DFT results

K₂HfAs₆O₁₂ (space group P2₁/c, No. 14) by r2SCAN meta-GGA => computed least direct gap 3.73 eV
HfTiNi (space group Ima2, No. 46) by DFT (PBEsol) => phonon-limited resistivity at 300 K along the best direction 77.73 μΩ cm, ratio of the highest to the lowest resistivity by direction 1.66, phonon-limited resistivity at 77 K by Ziman's formula 16.88 μΩ cm, rise of the phonon-limited resistivity with temperature at 300 K 0.36 % per K, Drude lifetime of the electrons at 300 K 8.9 fs, plasma energy in PBEsol 2.35 eV
In3AlSe4 (space group R3m) by r²SCAN+rVV10 => computed band gap 1.05 eV
Na₂CuSb (space group Cmcm, No. 63) by r²SCAN+rVV10 => volume 23.9 Å³/atom
CaI₃(SCN) (space group P2₁, No. 4) by r2SCAN meta-GGA => electronic permittivity 6.08
Hf3PdH2 (space group Pmmm) by DFT (PBEsol) => logarithmic mean energy of the phonons that couple 9.6 meV, London penetration depth without defects 66 nm, coherence length without defects 82 nm, spread of the superconducting gap over the Fermi surface 58 %, product of λ and the phonons' mean square energy 527 meV², thermodynamic critical field at 0 K 46 mT
Zn₂GeS₄ (space group I-4, No. 82) by HSE06 hybrid DFT => computed least direct gap 3.11 eV
Li2CaO2 (space group P-3m1) by HSE06+D3 => net moment 0.00 μB/atom
Mg₂Ni₃Si Laves phase by r2SCAN meta-GGA => phonon-limited resistivity at 300 K along the best direction in r2SCAN 6.93 μΩ cm, ratio of the highest to the lowest resistivity by direction in r2SCAN 3.49, phonon-limited resistivity at 77 K by Ziman's formula in r2SCAN 1.40 μΩ cm, rise of the phonon-limited resistivity with temperature at 300 K in r2SCAN 0.39 % per K, Drude lifetime of the electrons at 300 K in r2SCAN 25.8 fs, plasma energy in r2SCAN 3.79 eV
Mg₄ScO₄N (space group I4/m, No. 87) by HSE06 hybrid DFT => computed least direct gap 4.63 eV
Ba₃Ga₃Ge₂TaO₁₄ (space group P321, No. 150) by r2SCAN meta-GGA (remark: without LO-TO splitting) => top optical phonon 827 cm-1
K₂SnAs₂O₆ (space group R-3m, No. 166) by HSE06 hybrid DFT => net moment 0.00 μB/atom